DFT results

SCAN gives Ca2PdZnP2 (P-6m2) an electronic density of states near the Fermi level (within about 0.2 eV) of 0.376 states/eV per atom. TM gives ZrAgCd2 (P4/mmm) an electronic density of states near the Fermi level (within about 0.2 eV) of 0.964 states/eV per atom and an average electron speed at the Fermi level of 3.732 10⁵ m/s. MS2 gives Be5Sc (P6/mmm) an electronic density of states near the Fermi level (within about 0.2 eV) of 0.266 states/eV per atom. r²SCAN predicts that VIr2Zn (P4/mmm) (-2% biaxial strain in the (001) plane) has an electronic density of states near the Fermi level (within about 0.2 eV) of 0.735 states/eV per atom, an average electron speed at the Fermi level of 5.127 10⁵ m/s, an energy difference ΔE with respect to the unstrained lattice of 9.567 meV atom⁻¹ and a ⟨σ_∥⟩ (tension positive) of -5.394 GPa. GGA-PBEsol gives tetragonal MgZr2Rh (#99) (at 6 gigapascals) an electronic density of states near the Fermi level (within about 0.2 eV) of 0.465 states/eV per atom and an average electron speed at the Fermi level of 4.200 10⁵ m/s. GGA-PBEsol gives orthorhombic Mo (#70) an electronic density of states near the Fermi level (within about 0.2 eV) of 0.740 states/eV per atom, an average electron speed at the Fermi level of 5.151 10⁵ m/s, a G_VRH of 82.42 GPa, a Hill-averaged Young's modulus of 223.9 GPa, an isotropic Poisson ratio (VRH) of 0.358 and a speed of sound (longitudinal, polycrystalline) of 6.049 km s⁻¹. As measured, Mo (Im-3m) has a shear modulus of 123 GPa (isotropic-solid value), a Poisson's ratio of 0.32 and a longitudinal speed of sound of 6250 m/s (298 K). As measured, Mo (bcc, Im-3m) has a Young's modulus of 324 GPa. GGA-PBEsol gives RhIr2Al4 (R-3m) an electronic density of states near the Fermi level (within about 0.2 eV) of 0.422 states/eV per atom, a G_VRH of 81.07 GPa, a Hill-averaged Young's modulus of 212.8 GPa, an elastic stiffness constant C11 of 319.8 GPa, an elastic stiffness constant C12 of 131.7 GPa and an elastic stiffness constant C13 of 128.2 GPa. WC predicts that tetragonal CaPdCuGe2 (#119) has an electronic density of states near the Fermi level (within about 0.2 eV) of 0.460 states/eV per atom. r²SCAN gives PtSi4C4Sn (P3m1) (+1.5% biaxial strain in the (11-20) plane, other dimensions held) an electronic density of states near the Fermi level (within about 0.2 eV) of 0.134 states/eV per atom, an energy difference ΔE with respect to the unstrained lattice of 7.927 meV atom⁻¹ and a ⟨σ_∥⟩ (tension positive) of 6.516 GPa. r²SCAN+rVV10 gives tetragonal MnFe2Co3 (#123) (under biaxial strain of -2.4% in the (110) plane) an electronic density of states near the Fermi level (within about 0.2 eV) of 0.176 states/eV per atom, a spin polarization near the Fermi level of 64.69 %, a max. atomic spin moment m_s of 3.292 μ_B, an energy difference ΔE with respect to the unstrained lattice of 20.14 meV atom⁻¹ and a ⟨σ_∥⟩ (tension positive) of -12.43 GPa. GGA-PBEsol gives hexagonal HfZrCN (#187) an electronic density of states near the Fermi level (within about 0.2 eV) of 0.240 states/eV per atom, a G_VRH of 150.6 GPa, a Hill-averaged Young's modulus of 375.7 GPa, an elastic stiffness constant C11 of 476.6 GPa, an elastic stiffness constant C12 of 152.8 GPa and an elastic stiffness constant C13 of 110.6 GPa. AM05 predicts that tetragonal Ti4C (#141) has an electronic density of states near the Fermi level (within about 0.2 eV) of 1.163 states/eV per atom. MS2 predicts that Nb2TaMo4 (R3m) has an electronic density of states near the Fermi level (within about 0.2 eV) of 0.515 states/eV per atom. WC gives cubic ScZrRuIr (#216) an electronic density of states near the Fermi level (within about 0.2 eV) of 0.272 states/eV per atom. GGA-PBEsol predicts that trigonal Ta3RuN4 (#164) (same cell size and shape as Mo3RuN4) has an electronic density of states near the Fermi level (within about 0.2 eV) of 0.459 states/eV per atom. PBEsol+SOC gives tetragonal LaSc2In3 (#123) (same cell size and shape as LaY2In3) an electronic density of states near the Fermi level (within about 0.2 eV) of 0.726 states/eV per atom.